Calculated properties

r2SCAN+rVV10 predicts that BiIrSe (space group Pmn2_1, no. 31) has a formation energy of -0.3 eV/atom. HSE predicts that Pb2MgSe3 (space group P2_1/m, no. 11) has a theoretical least direct gap of 1.53 eV and a theoretical band gap with spin-orbit coupling of 0.73 eV. r²SCAN gives CaAlRhO4 (space group Pnma, no. 62) a formation energy of -2.4 eV/atom. r²SCAN gives the (10-10) surface of MgRh2Sn2 (space group P-3m1) a work function of 3.7 eV. PET-MAD corrected by r2SCAN+U, by classical dynamics gives Ba2Bi2O5 (space group Pbam, no. 55) (element: O, temperature: 1200, vacancies: 2) a log10 of O's tracer diffusion coefficient (or its upper limit) at 1200 K with 2% of its sites empty, in dynamics under a potential corrected by DFT of -6.14 cm²/s and a log ionic conductivity of O (or its upper limit) at 1200 K with 2% of its sites empty of -0.67 log₁₀ of S/cm. r²SCAN predicts that Fe2Co (space group P4/mmm, no. 123) has a largest atomic moment of 3.04 μB, a magnetisation of 2.49 T, a size of the spin polarisation at Fermi level of 30 % and a lead of parallel spins over the best other order of 253 meV per magnetic atom. Measurements on Fe2Co (phase not stated) find a saturation magnetisation of 2.43 T (298 K, saturation induction, approximate composition). r²SCAN predicts that Hg8Cd7PtO16 (0 2 1) (space group P2_1/c, no. 14) (remark: may be polar) has a surface energy of 0.5 J/m2. r2SCAN+rVV10 gives vanadium dioxyfluoride (1 1 0) (space group P4/n, no. 85) an ionization energy of 8.8 eV.